compound & theory & remark & bond-breaking enthalpy at 298 K [kJ mol⁻¹] & ΔG (298 K, 1 bar) [kJ mol⁻¹] & ΔG (500 K, 1 bar) [kJ mol⁻¹] & ΔG (700 K, 1 bar) [kJ mol⁻¹] \\
\hline
gas-phase reaction MoCl5(NMe3) → MoCl5 + NMe3 & ωB97M-V//PBE0-D3(BJ) & this method missed its lab check & 85.7 & 36 & 2 & -32 \\